Compound	Case	Theory	Remark	Zn 2p3/2 CLS relative to the substrate component [eV]	Zn 2p3/2 BE shift from the substrate line (initial-state part only) [eV]
hydroxylated w-ZnO(0001) with a bridging OH coverage of 5.6 nm⁻²	surface Zn atom (bonded to 4 O; 1.2 Å below the adsorbate-free surface's top heavy atom; one of 2 alike) beside intact adsorbed ClF3, at a coverage of 0.92/nm²	r2SCAN ΔSCF on r2SCAN+rVV10 geometries	its lab check passed, but had no case like this; the slab has an unscreened polarization field; partly dissociated, with a bond stretched by over 18%; the slab's own field lowers the top's lines by roughly 0.2 eV against the substrate's; at best metastable, as a reacted form is lower; a bond of the surface opens	0.63	0.34